Computed values

1. TiNbO₄(100) (space group #119), 5.9 Å slab: PBEsol surface energy per unit area 0.80 J m⁻²
2. WMoS3Te (space group P3m1), neutral W-on-Mo antisite (site 2 of 2), 48-atom cell, from the pure elements: LDA (remark: doubtful: it includes the strain energy of another functional's geometry) E_f 0.16 eV